Computed values

## ZrTe (zirconium monotelluride) in P4/nmm, #129
PET-OMat-S (machine-learned potential) results
remark: without LO-TO splitting
highest Γ-point phonon frequency: 198 cm-1

## MgV2Rh3 in P4/mmm
r²SCAN results
heat of formation: -0.5 eV atom⁻¹

## Ba2SrSc4O9 in R-3m, #166
SevenNet-0 (machine-learned potential) results
second-order elastic constant C44: 43.58 GPa
maximum zone-centre phonon frequency ω_max of the modelled cell: 710.2 cm-1
Poisson's ratio (Hill): 0.281
longitudinal wave velocity of the polycrystalline aggregate: 6.444 km/s
shear sound speed (polycrystalline): 3.556 km/s
θD^el: 482.7 K

## La5YAu4Hg2 in I4mm, #107
optB86b-vdW results
remark: doubtful: it includes the strain energy of another functional's geometry
heat of formation: -0.7 eV atom⁻¹

## Zn6TiO8 in Fm-3m, #225
GGA-PBEsol results
remark: without LO-TO splitting
highest Γ-point phonon frequency: 608 cm-1

## Ba2Al3Sn in Pmm2, #25, keeping the Ba2Ga3Sn lattice
rSCAN results
density of states within about 0.2 eV of the Fermi energy: 0.501 states/eV per atom

## BeCu2Br4 in I-42m, #121
GGA-PBEsol results
frequency of the lowest Γ-point optical mode (negative values denote imaginary frequencies): 52.10 cm-1
average electronic part of the relative permittivity: 4.509
directionally averaged long-wavelength refractive index: 2.123
birefringence (ne − no): -0.017

## Cd2HgZnS4 in R3m, #160
PBEsol+U results
hole effective mass mh* harmonically averaged over directions: 0.227 m_0

## ZrPt6Al in P4/mmm, #123
r²SCAN results
D_calc: 17.25 g cm⁻³
mean nearest-neighbour distance: 2.771 Å
length of lattice vector a: 3.972 Å
c: 7.860 Å
mean Pt-site bond distance (CN = 12): 2.799 Å

## Nb2Ni in C2/m
r²SCAN results
remark: doubtful: the cells may differ in a second way, such as a distortion that only some of them made, so their differences needn't come from the stated change
maximum zone-centre phonon frequency ω_max of the modelled cell: 259.9 cm-1

## Cs2Sn2Cl5I in Amm2, #38, -1% equibiaxial strain in (001)
HSE results
length of lattice vector a: 5.565 Å
cell parameter along the b axis: 11.81 Å
c: 11.55 Å
D_calc: 3.531 g cm⁻³
mean nearest-neighbour distance: 2.896 Å
shortest Cs–neighbor distance in the first coordination shell: 3.562 Å

## NaAlS2 in C2/c, #15
PET-OMat-S (machine-learned potential) results
θD^el: 284.4 K